First-principles data

compound, case, theory, remark, result
amorphous Al2O3, "reaction Al-O + HF → Al-F + H-O of one molecule with one Al-O bond, at one 1.88 Å bond picked for a low transition state, with the attacked Al bonded to 5 O, and the leaving O to 3 Al at angles of 94° and 131° to the bond, in the product", r2SCAN+rVV10, a learned potential made the glass; other bonds change too, net Bader charge of the aluminum atom under attack 2.52 e; q_Bader(leaving O) -1.52 e; QTAIM charge of the molecule's F atom -0.90 e; atoms-in-molecules (AIM) net charge of the transferred hydrogen 0.65 e
amorphous-phase Zr₂Al₂O₇, "reaction Al-O + NH3 → Al-NH2 + H-O of one molecule with one Al-O bond, at one 1.79 Å bond picked for a low product, with the attacked Al bonded to 4 O, and the leaving O to 2 Al and 1 Zr at angles of 112° and 135° to the bond, before the molecule comes", r2SCAN+rVV10, a learned potential made the glass, net Bader charge of the aluminum atom under attack 2.48 e; q_Bader(leaving O) -1.62 e
amorphous-phase AlN, "reaction Al-N + H2O → Al-OH + H-N of one molecule with one Al-N bond, at one 1.86 Å bond picked for a low product, with the attacked Al bonded to 4 N, and the leaving N to 4 Al at angles of 94°, 101° and 139° to the bond, before the molecule comes", r2SCAN+rVV10, a learned potential made the glass, net Bader charge of the aluminum atom under attack 2.39 e; q_Bader(leaving N) -2.36 e
amorphous HfAl2O5, "reaction Al-O + NH3 → Al-NH2 + H-O of one molecule with one Al-O bond, at one 1.83 Å bond picked for a low transition state and for a low product, with the attacked Al bonded to 4 O, and the leaving O to 2 Al and 1 Hf at angles of 109° and 132° to the bond, at the transition state", r2SCAN+rVV10, a learned potential made the glass; other bonds change too, net Bader charge of the aluminum atom under attack 2.47 e; q_Bader(leaving O) -1.43 e; QTAIM charge of the molecule's N atom -1.62 e; atoms-in-molecules (AIM) net charge of the transferred hydrogen 0.56 e
amorphous-phase Al₃O₃N, "reaction Al-N + H2O → Al-OH + H-N of one molecule with one Al-N bond, at one 1.87 Å bond picked for a low transition state, with the attacked Al bonded to 3 O and 1 N, and the leaving N to 4 Al at angles of 87°, 116° and 129° to the bond, before the molecule comes", r2SCAN+rVV10, a learned potential made the glass, net Bader charge of the aluminum atom under attack 2.46 e; q_Bader(leaving N) -2.35 e